- AlCaFGeO₄ (C2/c): mBJ effective mass of electrons 0.52 m_e
- SnTiZr (P31m), neutral titanium-on-zirconium antisite (TiZr), pure-element reservoirs, 27-atom supercell: AM05 (remark: doubtful: it includes the strain energy of another functional's geometry) formation enthalpy 0.77 eV
- Se₂Ta (Cmcm): mBEEF D(E) averaged from about 0.4 eV below to about 0.4 eV above E_F 0.634 states/eV per atom
- CrClBr2 (C2/m): rev-vdW-DF2 effective mass of electrons 1.66 m_e
- CuSb₂Sn (I4̄2d), (110) surface, t_film = 4.3 Å: DFT (LDA) workfunction 4.85 eV
- TiTa2W2Mo4 (C2/m), (100) surface, 12.8 Å film: HISS (remark: doubtful: it includes the strain energy of another functional's geometry) surface energy γ 3.57 J/m²
- AuGa₃Ni₄ (P4/mmm), neutral gold-on-gallium antisite (AuGa) (site 1 of 3), pure-element reservoirs, 32-atom supercell: optB88-vdW (remark: doubtful: it includes the strain energy of another functional's geometry) formation enthalpy 0.93 eV
- Fe3Co2Ni (P4mm), (110) surface, 5.2 Å film: hybrid DFT (HSE06) (remark: doubtful: it includes the strain energy of another functional's geometry) surface energy γ 1.74 J/m²
- C₄MoSi₂W (P3m1), (112̄0) surface, t_film = 7.7 Å: DFT (r2SCAN) avg. NN distance r_NN 1.882 angstrom, vertical distance between the film's topmost and bottommost nuclei 6.632 angstrom, minimum interatomic distance 1.761 angstrom
- Co₂Ir (P3̄m1), nickel substitutional on cobalt (NiCo) (site 4 of 4), doped with 4.17% nickel: DFT (LDA) (remark: not the ground state) D(E) averaged from about 0.4 eV below to about 0.4 eV above E_F 1.261 states/eV per atom, spin polarization near the Fermi level -14.05 %, total spin moment per cell 37.87 μB, largest atomic spin magnetic moment 1.621 μB
- Ba2Pd4SnSb3 (P-4m2), neutral Sb vacancy (4-fold site), 30-atom cell: DFT (PBEsol) D(E) averaged from about 0.4 eV below to about 0.4 eV above E_F 0.560 states/eV per atom
- delafossite LaCuO2 (R-3m), V substituting for Cu, 1 in 8: mBEEF (remark: doubtful: it includes the strain energy of another functional's geometry) substitution energy E_sub 0.17 eV
- Ca2Zn2CuAl (Cmcm): DFT (PBEsol) B_0 61 GPa
- Br₄Cl₂Cs₂Ru (I4/mmm), neutral chlorine vacancy (VCl), pure-element reservoirs, 36-atom supercell: r2SCAN+rVV10 formation enthalpy 2.20 eV
- BiPd₁₂Sn₃ (P4/mmm), neutral palladium-on-tin antisite (PdSn) (site 2 of 2), pure-element reservoirs, 32-atom supercell: r2SCAN+SOC (remark: doubtful: it includes the strain energy of another functional's geometry) formation enthalpy 1.84 eV
- NiRhZn₂ (P4/mmm), neutral zinc-on-rhodium antisite (ZnRh), 32-atom simulation cell: OFR2 D(E) averaged from about 0.4 eV below to about 0.4 eV above E_F 0.342 states/eV per atom